Calculated properties

With HSE06 on r2SCAN geometries, we obtain for an O atom (bonded to 1 In and 2 Ga at 1.82 to 2.11 Å) (the higher in coupling of 2 such) in amorphous In-Ga oxide (In:Ga = 1:5) (defect-free, quenched sample 6) (remark: such values missed their lab check; a learned potential made the glass) a quadrupole coupling C_Q of ¹⁷O of 5.28 MHz. Calculations on an O atom (bonded to 1 In and 2 Ga at 1.90 to 2.09 Å) in amorphous indium-gallium oxide (1:2 In:Ga) (sample 8, generated by quenching, no defect introduced) with r2SCAN meta-GGA (remark: such values missed their lab check; a learned potential made the glass) yield a quadrupole coupling C_Q of ¹⁷O of 4.93 MHz and a field-gradient asymmetry η of 0.42. Calculations on an O atom (bonded to 1 In and 3 Zn; 2.81 Å from the defect) at an O vacancy with one H 3.6 Å away (charge -1; as H on metal; the missing O was bonded to 4 Zn; the metals nearest to the vacant site are Zn at 1.6 Å, In at 1.6 Å, Zn at 1.9 Å, Zn at 3.3 Å and Zn at 3.5 Å) in amorphous In-Ga-Zn oxide (In:Ga:Zn = 1:3:6) with r2SCAN meta-GGA (remark: such values missed their lab check; a learned potential made the glass; metals trap two of the electrons, and in HSE06 such forms are almost never as stable as charge +1) yield a quadrupole coupling C_Q of ¹⁷O of -1.53 MHz and a field-gradient asymmetry η of 0.67. With HSE06 on r2SCAN geometries, we obtain for an O atom (bonded to 2 In, 1 Ga and 1 Zn at 1.83 to 2.22 Å) in a-InGaZnO (In:Ga:Zn = 2:3:1) (sample 8, generated by quenching, no defect introduced) (remark: such values missed their lab check; a learned potential made the glass; the sign means little, as η is near 1) a quadrupole coupling C_Q of ¹⁷O of 2.44 MHz. With HSE06 on r2SCAN geometries, we obtain for an O atom (bonded to 1 Ga and 2 Zn; to 2 Ga and 2 Zn without the defect; 3.22 Å from the defect) at an O vacancy holding two H (charge +2; as one H on metal and a hydroxyl; the missing O was bonded to 1 Ga and 2 Zn; nearest metals Ga at 1.7 Å, Zn at 2.1 Å, Zn at 2.1 Å, Zn at 2.9 Å and Zn at 3.8 Å) in amorphous gallium-zinc oxide (1:1 Ga:Zn) (remark: such values missed their lab check; a learned potential made the glass) a quadrupole coupling C_Q of ¹⁷O of 4.16 MHz. With HSE06 on r2SCAN geometries, we obtain for an O atom (bonded to 2 Ga and 2 Zn; 2.98 Å from the defect) at an O vacancy (charge +2; the missing O was bonded to 2 Ga and 1 Zn; nearest metals Zn at 2.0 Å, Ga at 2.4 Å, Ga at 3.0 Å, Zn at 3.5 Å and In at 3.6 Å) in amorphous In-Ga-Zn oxide (In:Ga:Zn = 1:4:1) (remark: such values missed their lab check; a learned potential made the glass) a quadrupole coupling C_Q of ¹⁷O of 3.30 MHz. With HSE06 on r2SCAN geometries, we obtain for an O atom (bonded to 3 In and 1 Ga at 1.88 to 2.30 Å) in amorphous In-Ga oxide (In:Ga = 2:1) (defect-free, quenched sample 5) (remark: such values missed their lab check; a learned potential made the glass) a quadrupole coupling C_Q of ¹⁷O of 2.11 MHz. With HSE06 on r2SCAN geometries, we obtain for an O atom (bonded to 2 Ga and 1 Zn at 1.79 to 2.01 Å) in amorphous gallium-zinc oxide (5:1 Ga:Zn) (sample 3, generated by quenching, no defect introduced) (remark: such values missed their lab check; a learned potential made the glass; the sign means little, as η is near 1) a quadrupole coupling C_Q of ¹⁷O of 4.19 MHz. Calculations on an O atom (bonded to 1 In, 1 Ga and 1 Zn; 2.83 Å from the defect) at interstitial H (charge -1; as H on metal; nearest metals In at 1.8 Å, Ga at 1.9 Å, Zn at 2.5 Å, Zn at 3.2 Å and In at 3.3 Å) in a-InGaZnO (In:Ga:Zn = 2:1:3) with HSE06 on r2SCAN geometries (remark: such values missed their lab check; a learned potential made the glass; usually not the lowest form at this charge; includes a lasting rearrangement of the glass) yield a quadrupole coupling C_Q of ¹⁷O of 4.49 MHz. With HSE06 on r2SCAN geometries, we obtain for an O atom (bonded to 3 Ga and 1 Zn; to 2 Ga and 2 Zn without the defect; 2.72 Å from the defect) at an O vacancy holding one H (charge +1; as H on metal; the missing O was bonded to 2 Ga and 2 Zn; nearest metals Ga at 2.2 Å, Zn at 2.4 Å, Ga at 2.4 Å, Zn at 2.6 Å and Ga at 3.5 Å) in amorphous gallium-zinc oxide (2:1 Ga:Zn) (remark: such values missed their lab check; a learned potential made the glass) a quadrupole coupling C_Q of ¹⁷O of -3.47 MHz. With HSE06 on r2SCAN geometries, we obtain for an O atom (bonded to 4 In; 3.79 Å from the defect) at interstitial H (charge +1; as a hydroxyl; nearest metals Zn at 2.2 Å, In at 2.5 Å, In at 2.7 Å, Zn at 2.8 Å and Zn at 2.9 Å) in amorphous indium-zinc oxide (1:2 In:Zn) (remark: such values missed their lab check; a learned potential made the glass; the sign means little, as η is near 1) a quadrupole coupling C_Q of ¹⁷O of 2.31 MHz. Calculations on an O atom (bonded to 2 In and 1 Ga; 2.66 Å from the defect) at interstitial H (charge -1; as H on metal; nearest metals Ga at 1.6 Å, Ga at 1.8 Å, Ga at 2.8 Å, In at 3.0 Å and Ga at 3.2 Å) in a-InGaZnO (In:Ga:Zn = 1:2:1) with r2SCAN meta-GGA (remark: such values missed their lab check; a learned potential made the glass; usually not the lowest form at this charge) yield a quadrupole coupling C_Q of ¹⁷O of 3.80 MHz and a field-gradient asymmetry η of 0.28. With HSE06 on r2SCAN geometries, we obtain for an O atom (bonded to 1 In and 3 Zn; 3.65 Å from the defect) at an O vacancy with one H 2.9 Å away (charge -1; as H on metal; the missing O was bonded to 4 Zn; the metals nearest to the vacant site are Zn at 1.1 Å, Zn at 1.6 Å, Zn at 2.2 Å, Zn at 3.2 Å and Zn at 3.3 Å) in a-InGaZnO (In:Ga:Zn = 1:1:4) (remark: such values missed their lab check; a learned potential made the glass; metals trap two of the electrons, and in HSE06 such forms are almost never as stable as charge +1; includes a lasting rearrangement of the glass) a quadrupole coupling C_Q of ¹⁷O of 1.81 MHz. Calculations on an O atom (bonded to 4 In at 2.07 to 2.55 Å) in amorphous indium-zinc oxide (5:1 In:Zn) (sample 3, generated by quenching, no defect introduced) with r2SCAN meta-GGA (remark: such values missed their lab check; a learned potential made the glass) yield a quadrupole coupling C_Q of ¹⁷O of 3.53 MHz and a field-gradient asymmetry η of 0.51. With HSE06 on r2SCAN geometries, we obtain for an O atom (bonded to 3 In and 1 Ga; 4.00 Å from the defect) at interstitial H (charge -1; as H on metal; nearest metals Ga at 1.7 Å, In at 2.3 Å, Ga at 2.9 Å, Ga at 3.2 Å and In at 3.3 Å) in amorphous indium-gallium oxide (3:1 In:Ga) (remark: such values missed their lab check; a learned potential made the glass; usually not the lowest form at this charge) a quadrupole coupling C_Q of ¹⁷O of -2.65 MHz. With r2SCAN meta-GGA, we obtain for an O atom (bonded to 2 In and 1 Ga; 2.64 Å from the defect) at an O vacancy holding one H (charge -1; as H on metal; the missing O was bonded to 3 In and 1 Ga; nearest metals Ga at 1.5 Å, In at 2.4 Å, In at 2.4 Å, In at 2.5 Å and Ga at 3.6 Å) in amorphous indium-gallium oxide (1:1 In:Ga) (remark: such values missed their lab check; a learned potential made the glass; it may ionize in a larger cell; metals trap two of the electrons, and in HSE06 such forms are almost never as stable as charge +1) a quadrupole coupling C_Q of ¹⁷O of 5.01 MHz and a field-gradient asymmetry η of 0.30. With LAK on r2SCAN geometries, we obtain for an O atom (bonded to 2 Ga; to 2 Ga and 1 Zn without the defect; 3.51 Å from the defect) at an O vacancy (charge +2; the missing O was bonded to 1 In, 1 Ga and 2 Zn; nearest metals Zn at 1.5 Å, Ga at 2.3 Å, In at 2.4 Å, Ga at 3.2 Å and Zn at 3.3 Å) in low-density amorphous InGaZnO4 (5.53 g/cm³) (remark: such values missed their lab check; a learned potential made the glass) a quadrupole coupling C_Q of ¹⁷O of 4.22 MHz. Calculations on an O atom (neighbours Ga at 1.83 Å (which has 4 O), In at 2.08 Å (5 O), In at 2.23 Å (6 O); 2.41 Å from the defect) at an O vacancy holding one H (charge -1; as H on metal; the missing O was bonded to 2 In and 2 Ga; nearest metals Ga at 1.7 Å, Ga at 1.9 Å, In at 2.9 Å, In at 3.4 Å and In at 3.4 Å) in amorphous In-Ga-Zn oxide (In:Ga:Zn = 3:2:1) with HSE06 on r2SCAN geometries (remark: such values missed their lab check; a learned potential made the glass; it may ionize in a larger cell; metals trap two of the electrons, and in HSE06 such forms are almost never as stable as charge +1; includes a lasting rearrangement of the glass) yield a quadrupole coupling C_Q of ¹⁷O of 5.83 MHz and a field-gradient asymmetry η of 0.33.